In₄SbTe₃ (100) [I4/mmm, No. 139], d_slab = 12.3 Å / DFT-LDA / mean density of states in a window of roughly ±0.2 eV centred on E_F: 0.377 states/eV per atom
Ta₃Mo₂Rh (010) [Cmmm, No. 65], d_slab = 6.7 Å / DFT (PBEsol) / mean density of states in a window of roughly ±0.2 eV centred on E_F: 1.014 states/eV per atom